Computed values

r2SCAN+rVV10 run on CaCuVTe3 [P21/m], at 300 K finished: median speed (heat carriers along the worst direction) = 1.5 km/s, median lifetime (heat carriers along the worst direction) = 16 ps
r2SCAN+U run on olivine MnFeSiO4, temp. 300 K finished: median speed (heat carriers along the worst direction) = 2.8 km/s, median lifetime (heat carriers along the worst direction) = 7.1 ps
r2SCAN run on orthorhombic potassium cuprate(III) [Cmcm], temp. 300 K finished: median speed (heat carriers along the worst direction) = 1.4 km/s, median lifetime (heat carriers along the worst direction) = 11 ps
r2SCAN run on clinopyroxene ZnSiO3 [C2/c], at 300 K finished: median speed (heat carriers along the worst direction) = 2.4 km/s, median lifetime (heat carriers along the worst direction) = 6.0 ps
r2SCAN+rVV10 run on orthorhombic CsCeCuS3 [Cmcm], temp. 300 K finished: median speed (heat carriers along the best direction) = 1.3 km/s, median lifetime (heat carriers along the best direction) = 11 ps
r2SCAN run on orthorhombic BaMgTe2O7 [Ama2], temp. 600 K finished: median speed (heat carriers along the worst direction) = 2.2 km/s, median lifetime (heat carriers along the worst direction) = 14 ps
r2SCAN run on 2H-LiNbS2 [P63/mmc], temp. 600 K finished: median speed (heat carriers along the best direction) = 2.9 km/s, median lifetime (heat carriers along the best direction) = 5.1 ps
r2SCAN run on rhombohedral CaPd(BO3)2 [R-3], temp. 300 K finished: median speed (heat carriers along the worst direction) = 2.5 km/s, median lifetime (heat carriers along the worst direction) = 17 ps
r2SCAN+rVV10 run on trigonal SnGeTe3 [P-31m], temp. 600 K finished: median speed (heat carriers along the worst direction) = 0.83 km/s, median lifetime (heat carriers along the worst direction) = 13 ps
r2SCAN+rVV10 run on rhombohedral magnesium telluride [R-3m], temp. 300 K finished: median speed (heat carriers along the worst direction) = 0.82 km/s, median lifetime (heat carriers along the worst direction) = 49 ps
r2SCAN+rVV10 run on hexagonal SbPoCl [P63mc], temp. 300 K finished: median speed (heat carriers along the best direction) = 1.1 km/s, median lifetime (heat carriers along the best direction) = 9.1 ps
r2SCAN+U run on MnAs2O4 [P42/mbc], at 300 K finished: median speed (heat carriers along the best direction) = 2.2 km/s, median lifetime (heat carriers along the best direction) = 9.1 ps